First-principles data

Formula	System	Theory	Remark	Energy difference ΔE with respect to the fluorite structure [meV per atom]
frankdicksonite (barium difluoride)	starting from the C2/m structure	SCAN0	doubtful: it includes the strain energy of another functional's geometry	-0.06